Simulation summary

- beta-silicon nitride, H_i, charge +1, C3 symmetry, local vibrational mode: the highest of 3, mainly a stretch of N-H: r2SCAN (remark: rough, as the stretch pulls hard on its neighbours) harmonic wavenumber 2438 cm-1, harmonic wavenumber (D in place of the defect's H) 1792 cm-1, harmonic wavenumber (¹⁵N in place of ¹⁴N at an N 1.08 Å from the defect's H) 2433 cm-1
- hydroxylated m-ZrO2(-111) surface (coverages in nm⁻²: terminal OH 2.3, bridging OH 2.3, H2O 2.3), band of the wag of OH2 bonded to Zr (mixed with the rock of OH2 bonded to Zr; 3 modes per cell), computational cell 1.3 nm² in area: r²SCAN+rVV10 (remark: such values missed their lab check in r2SCAN+rVV10) harmonic wavenumber (intensity-weighted mean) 1053 cm-1, harmonic wavenumber with D in place of H 766 cm-1
- Si0.5Ge0.5(100)-(2×1) at 1 ML H coverage (one H on each dimer atom), band of the bend of GeH bonded to Ge and two Si (2 modes per cell) at the reacting site before the step Si-H* + HfCl4 → Si-HfCl3* + HCl, computational cell 1.2 nm² in area: rev-vdW-DF2 (remark: one random arrangement of the alloy) harmonic wavenumber (intensity-weighted mean) 533 cm-1
- HfSiO4 in I41/amd, vacancy of Hf next to interstitial H, charge -3, C1 symmetry, local vibrational mode: the only one, mainly a stretch of O-H: RPBE at r²SCAN's lattice harmonic wavenumber 3464 cm-1
- hydroxylated m-HfO2(-111) surface (OH coverage: 2.3 nm⁻² terminal, 2.3 nm⁻² bridging), band of the Hf-O stretch of OH bonded to Hf (mixed with the torsion of OH bonded to Hf; one mode per cell) at the reacting site before the step O-H* + SiMe2(NMe2)2 → O-SiMe2(NMe2)* + HNMe2, computational cell 1.3 nm² in area: PBEsol (remark: such values missed their lab check in r2SCAN+rVV10) harmonic wavenumber 508 cm-1
- hydrogen-terminated silicon (111) with one hydrogen atom on every surface atom, band of the Si-H stretch of SiH bonded to three Si (the higher in wavenumber of 2 such; 2 modes per cell) at the reacting site after the step Si-H* + Hf(NEtMe)4 → Si-Hf(NEtMe)3* + HNEtMe, computational cell 1.2 nm² in area: PBEsol (remark: the product may have lower forms) harmonic wavenumber (intensity-weighted mean) 2099 cm-1
- gaseous PO2I⁺, doublet, cation of: iododioxophosphorus: ωB97X-D3(BJ) harmonic wavenumber (mode 1 of 6 in ascending order) 104 cm-1, harmonic wavenumber (mode 2 of 6 in ascending order) 230 cm-1, harmonic wavenumber (mode 3 of 6 in ascending order) 333 cm-1, harmonic wavenumber (mode 4 of 6 in ascending order) 443 cm-1, harmonic wavenumber (mode 5 of 6 in ascending order) 1175 cm-1, harmonic wavenumber (mode 6 of 6 in ascending order) 1560 cm-1
- amorphous SiO2 with 4.1 OH per nm², band of the symmetric C-H stretch of CH3 bonded to N (4 modes per cell) at the reacting site before the step O-H* + O-Hf(C5H5)(NMe2)2* → (O)2Hf(C5H5)(NMe2)* + HNMe2 (earlier: HfCp(NMe2)3 binds at O-H and loses NMe2 as HNMe2), 1.5 nm² cell: rev-vdW-DF2 (remark: such values missed their lab check in r2SCAN+rVV10; one small patch, and a learned potential made the glass) harmonic wavenumber (intensity-weighted mean) 2868 cm-1
- MgO in Fm-3m, B on Mg's site next to interstitial H, charge 0, C3v symmetry, local vibrational mode: the highest of 4, mainly a stretch of B-H: HSE06 at r²SCAN's lattice harmonic wavenumber 3033 cm-1
- gaseous ReO2Cl⁻, doublet, anion of: chlorodioxorhenium: ωB97X-D3(BJ) harmonic wavenumber (mode 1 of 6 in ascending order) 149 cm-1, harmonic wavenumber (mode 2 of 6 in ascending order) 169 cm-1, harmonic wavenumber (mode 3 of 6 in ascending order) 272 cm-1, harmonic wavenumber (mode 4 of 6 in ascending order) 381 cm-1, harmonic wavenumber (mode 5 of 6 in ascending order) 938 cm-1, harmonic wavenumber (mode 6 of 6 in ascending order) 1032 cm-1
- AlN(10-10) with 1 ML NH2 atop surface Al and 1 ML H atop surface N (one per site), band of the bend of NH bonded to three Al (the lower in wavenumber of 2 such; 2 modes per cell) at the reacting site before the step N-H* + SiMe3(NMe2) → N-SiMe3* + HNMe2, computational cell 0.9 nm² in area: r²SCAN+rVV10 harmonic wavenumber (intensity-weighted mean) 946 cm-1, harmonic wavenumber with D in place of H 739 cm-1
- wurtzite GaN in P63mc, Si on Ga's site next to interstitial N, charge 0, Cs symmetry, local vibrational mode: the highest of 11: RPBE at r²SCAN's lattice harmonic wavenumber 1143 cm-1
- anatase titania, (N_O–Y_Ti) defect complex, charge +1, C1 symmetry, local vibrational mode: the only one, mainly a stretch of O-N: PBEsol at r²SCAN's lattice (remark: its lab check passed, but had no case like this) harmonic wavenumber 1150 cm-1
- IGZO in P2/m, (Al_Ga–O_i) defect complex, Ga and Zn ordered in rows, charge +2, C1 symmetry, local vibrational mode: the 5th highest of 5, mostly of atoms other than the defect's O and Al: r2SCAN (remark: its lab check passed, but had no case like this; may lie within the host's longitudinal optical band) harmonic wavenumber 719 cm-1, harmonic wavenumber (¹⁸O in place of ¹⁶O at the defect's O) 717 cm-1
- 4H-SiC(0001) with each surface Si atom singly terminated by hydrogen, band of the antisymmetric Si-C stretch of CH3 bonded to Si (mixed with the rock of CH3 bonded to Si; 2 modes per cell) at the reacting site after the step Si-H* + SiMe3(NMe2) → Si-SiMe3* + HNMe2, computational cell 1.0 nm² in area: r²SCAN+rVV10 (remark: the product may have lower forms) harmonic wavenumber (intensity-weighted mean) 681 cm-1
- clean Ru(0001) surface, band of the S-C stretch of CH2 bonded to C and S (mixed with the skeletal bend at Ru bonded to 9 Ru and S; one mode per cell) at the reacting site after the step EtSH → SEt* + H* (EtSH dissociates at a bond to H), computational cell 1.0 nm² in area: rev-vdW-DF2 (remark: such values missed their lab check in r2SCAN+rVV10; the product may have lower forms) harmonic wavenumber 597 cm-1
- HZO in Pc, (Sc_Hf–H_i) defect complex, polar orthorhombic phase, Hf and Zr in alternate (001) planes, charge -2, C1 symmetry, local vibrational mode: the 2nd highest of 3: HSE06 at r²SCAN's lattice harmonic wavenumber 1339 cm-1
- gaseous HOBr⁻, doublet, in loosely held pieces, anion of: hypobromous acid: ωB97X-D3(BJ) harmonic wavenumber (mode 1 of 4 in ascending order) 180 cm-1, harmonic wavenumber (mode 2 of 4 in ascending order) 502 cm-1, harmonic wavenumber (mode 3 of 4 in ascending order) 509 cm-1, harmonic wavenumber (mode 4 of 4 in ascending order) 3256 cm-1
- Ge(100)-2×1 saturated with one OH and one H per dimer (OH groups aligned on one side of the row), loss peak (mostly the O-H stretch of OH bonded to Ge) in the infrared difference spectrum (after less before, reacting groups only, field normal to the surface, 20 cm-1 line width) of the step O-H* + MoO2Cl2 → O-MoO2Cl* + HCl, computational cell 1.3 nm² in area: r²SCAN+rVV10 (remark: the product may have lower forms) harmonic wavenumber 3754 cm-1
- gaseous BBr2⁻, singlet, anion of: boron dibromide: ωB97X-D3(BJ) harmonic wavenumber (mode 1 of 3 in ascending order) 146 cm-1, harmonic wavenumber (mode 2 of 3 in ascending order) 418 cm-1, harmonic wavenumber (mode 3 of 3 in ascending order) 460 cm-1
- 2H-tungsten disulphide, (H_i–H_i) defect complex, 2H polytype, at the measured lattice, charge 0, C2h symmetry, local vibrational mode: the 3rd highest of 5, mainly a rattling of the whole H2 molecule: PBEsol harmonic wavenumber 637 cm-1
- chlorinated α-Al2O3(0001), with 5.1 terminal Cl and 5.1 bridging OH per nm², band of the bend of OH bonded to three Al (the higher in wavenumber of 2 such; 7 modes per cell), 1.4 nm² cell: r²SCAN+rVV10 (remark: such values missed their lab check in r2SCAN+rVV10) harmonic wavenumber (intensity-weighted mean) 1092 cm-1, harmonic wavenumber with D in place of H 820 cm-1
- wurtzite ZnO in P63mc, S on O's site next to interstitial H, charge +1, Cs symmetry, local vibrational mode: the highest of 4 found about its light atoms, mainly a stretch of O-H: HSE06 at r²SCAN's lattice (remark: further local modes may be missing) harmonic wavenumber 3592 cm-1